tetragonal PrCrO4 (space group I41/amd); r²SCAN; spin polarisation near the Fermi level: 100 %; largest spin moment on one atom: 1.671 μB
trigonal Zr3VIn2C2 (space group P3m1), B-for-C substitution (next to 3 V and 3 Zr), 1-in-8 replacement; HSE06; spin polarisation near the Fermi level: -1.13 %; largest spin moment on one atom: 1.485 μB